Computed values

r2SCAN+D3(BJ) run on Br₆Ca₂Pb (C2/m), under biaxial strain of +1.2% in the (001) plane finished: softest optical mode frequency at q = 0 (negative if unstable) = 13.71 cm⁻¹
DFT (PBEsol) run on CaO₆OsRu (P312), using the SrOsRuO₆ cell parameters (remark: doubtful) finished: softest optical mode frequency at q = 0 (negative if unstable) = 121.9 cm⁻¹
rigid-ion Morse (force field) run on ordered Mg₀.₆Zn₀.₄O (C2/m), biaxially strained by +1.5% in the (010) plane, cell otherwise fixed finished: softest optical mode frequency at q = 0 (negative if unstable) = 136.9 cm⁻¹
MACE-MPA-0 (machine-learned potential) run on AuIn₂Nb (P4/mmm) finished: softest optical mode frequency at q = 0 (negative if unstable) = 69.47 cm⁻¹
DFT (PBEsol) run on Cu3Au-type Ir₃Nb, biaxially strained by +2.25% in the (001) plane, cell otherwise fixed finished: softest optical mode frequency at q = 0 (negative if unstable) = 119.2 cm⁻¹
hybrid DFT (HSE06) run on Ba₃LaO₄ (C2/m) finished: softest optical mode frequency at q = 0 (negative if unstable) = 75.96 cm⁻¹
HSE12s run on CaSiSr (F4̄3m) finished: softest optical mode frequency at q = 0 (negative if unstable) = 159.2 cm⁻¹
PET-OMAD-S (machine-learned potential) run on AlScSi (P6̄2m) finished: softest optical mode frequency at q = 0 (negative if unstable) = 133.3 cm⁻¹
PET-OMat-S (machine-learned potential) run on Ca₂PdSe (R3̄m) finished: softest optical mode frequency at q = 0 (negative if unstable) = 87.41 cm⁻¹, κ_l,avg (300 K) = 1.822 W/m-K, κ_lat ⊥ c at room temperature = 1.690 W/m-K, lattice thermal conductivity in the c direction at room temperature = 2.086 W/m-K, isotopically pure lattice thermal conductivity κ_pure at room temperature, averaged over x, y and z = 1.848 W/m-K
SevenNet-l3i5 (machine-learned potential) run on B₄Cr₃ (Immm) finished: softest optical mode frequency at q = 0 (negative if unstable) = 152.8 cm⁻¹
DFT (r2SCAN) run on τ-AlMn, under biaxial strain of -1.6% in the (110) plane finished: softest optical mode frequency at q = 0 (negative if unstable) = 276.9 cm⁻¹
DFT (PBEsol) run on CdPbSe2 (P4/mmm) finished: softest optical mode frequency at q = 0 (negative if unstable) = 30.02 cm⁻¹